DFT results

| compound | space group | system | theory | remark | surface energy [J/m^2] |
|---|---|---|---|---|---|
| TiW4(101) surface | I4/m, No. 87 | 8.6 Å thick film | DFT-LDA | doubtful: it includes the strain energy of another functional's geometry | 4.04 |
| EuH2(001) surface | Pnma, No. 62 | 13.8 Å thick film | r2SCAN meta-GGA | doubtful: it includes the strain energy of another functional's geometry | 0.83 |
| VW2Cr3(101) surface | P4/mmm, No. 123 | 11.2 Å thick film | HSE06 hybrid DFT | doubtful: it includes the strain energy of another functional's geometry | 4.00 |
| Ti2VSn(110) surface | P4/mmm, No. 123 | 9.3 Å thick film | HSE03 | doubtful: it includes the strain energy of another functional's geometry | 1.78 |